crystal	space group	method	result
CsCl-type CdO	-	DFT-r2SCAN	interband ε2 at 3 eV 3.8; interband ε2 at 5 eV 3.9
tetragonal Ir4 Ni1 W3	I4/mmm, No. 139	DFT-r2SCAN	interband ε2 at 0.5 eV 92; interband ε2 at 0.75 eV 66; interband ε2 at 1 eV 57; interband ε2 at 1.25 eV 40; interband ε2 at 1.5 eV 39; interband ε2 at 2 eV 38
Y3Au2Al7	Cmmm	DFT-r2SCAN	interband ε2 at 0.5 eV 47; interband ε2 at 0.75 eV 44; interband ε2 at 1 eV 30; interband ε2 at 1.25 eV 26; interband ε2 at 1.5 eV 23; interband ε2 at 2 eV 18
hexagonal As5 La3 Ti1	P6_3/mcm, No. 193	DFT-r2SCAN	interband ε2 at 3 eV 12; interband ε2 at 5 eV 13
Mg3In8	C2/m	DFT-r2SCAN	interband ε2 at 3 eV 4.4; interband ε2 at 5 eV 0.86
trigonal Cu6 Sc2 Zn1	P-3m1, No. 164	DFT-r2SCAN	interband ε2 at 0.5 eV 98; interband ε2 at 0.75 eV 63; interband ε2 at 1 eV 50; interband ε2 at 1.25 eV 28; interband ε2 at 1.5 eV 19; interband ε2 at 2 eV 11
HfTiRh2	P4/mmm	DFT-r2SCAN	interband ε2 at 0.5 eV 36; interband ε2 at 0.75 eV 36; interband ε2 at 1 eV 34; interband ε2 at 1.25 eV 36; interband ε2 at 1.5 eV 27; interband ε2 at 2 eV 23
tetragonal Ag1 Ca2 Ir1 N1	P4/mmm, No. 123	DFT-r2SCAN	interband ε2 at 3 eV 8.5; interband ε2 at 5 eV 3.3
cubic Ir4 Sc11	Fm-3m, No. 225	DFT-r2SCAN	interband ε2 at 3 eV 16; interband ε2 at 5 eV 8.7
orthorhombic C2 Co1 Lu1	Amm2, No. 38	DFT-r2SCAN	interband ε2 at 0.5 eV 24; interband ε2 at 0.75 eV 15; interband ε2 at 1 eV 10; interband ε2 at 1.25 eV 13; interband ε2 at 1.5 eV 11; interband ε2 at 2 eV 14
Yb2Pt2Pb	P4/mbm	DFT-r2SCAN	interband ε2 at 3 eV 12; interband ε2 at 5 eV 6.4
monoclinic Ag6 Pd2 Pt1	C2/m, No. 12	DFT-r2SCAN	interband ε2 at 3 eV 9.2; interband ε2 at 5 eV 4.2
tetragonal Au3 Ge4 La2 Rh1	P-4m2, No. 115	DFT-r2SCAN	interband ε2 at 3 eV 11; interband ε2 at 5 eV 8.2
Ag2Br2F	Pnma	DFT-r2SCAN	interband ε2 at 3 eV 0.41; interband ε2 at 5 eV 2.0
orthorhombic Ag4 Al1 Zn1	Cmmm, No. 65	DFT-r2SCAN	interband ε2 at 3 eV 10; interband ε2 at 5 eV 3.4
orthorhombic Au5 Cu1 Pd1	Cmmm, No. 65	DFT-r2SCAN	interband ε2 at 3 eV 8.1; interband ε2 at 5 eV 5.0
orthorhombic Al2 Ga1 Rh1 Sc3 Sn2	Amm2, No. 38	DFT-r2SCAN	interband ε2 at 3 eV 19; interband ε2 at 5 eV 9.5
orthorhombic Au1 Ca2 Pt1	Amm2, No. 38	DFT-r2SCAN	interband ε2 at 3 eV 11; interband ε2 at 5 eV 4.6
Mg2Rh3Al	Cmmm	DFT-r2SCAN	interband ε2 at 0.5 eV 35; interband ε2 at 0.75 eV 27; interband ε2 at 1 eV 17; interband ε2 at 1.25 eV 12; interband ε2 at 1.5 eV 11; interband ε2 at 2 eV 13
tetragonal Cu8 Ge1	I4/mmm, No. 139	DFT-r2SCAN	interband ε2 at 0.5 eV 112; interband ε2 at 0.75 eV 68; interband ε2 at 1 eV 27; interband ε2 at 1.25 eV 15; interband ε2 at 1.5 eV 10; interband ε2 at 2 eV 6.7
monoclinic Pd8 Sn2 Ti1	C2/m, No. 12	DFT-r2SCAN	interband ε2 at 3 eV 13; interband ε2 at 5 eV 6.3
orthorhombic Au5 Cu2 Si1	Cmcm, No. 63	DFT-r2SCAN	interband ε2 at 0.5 eV 109; interband ε2 at 0.75 eV 73; interband ε2 at 1 eV 47; interband ε2 at 1.25 eV 37; interband ε2 at 1.5 eV 31; interband ε2 at 2 eV 15
monoclinic Nb6 Sn1 Ti2	C2/m, No. 12	DFT-r2SCAN	interband ε2 at 3 eV 18; interband ε2 at 5 eV 13
hexagonal In1 Pt1 Zn2	P6_3/mmc, No. 194	DFT-r2SCAN	interband ε2 at 3 eV 15; interband ε2 at 5 eV 5.9